Simulation summary

Within r2SCAN+rVV10, a single Ti adatom on W(100) (remark: the slab's magnetism may be an artefact) is found to have a shortest adatom–W bond length at the saddle point of the hop with the lowest activation energy of 2.34 Å, a saddle-point height over the outermost atom of the clean surface, lowest-energy hopping path of 1.20 Å, a q_Bader at the saddle point of the easiest hop of 0.82 e and an absolute Hirshfeld spin moment of the adatom at the saddle point of the easiest hop of 0.33 μB.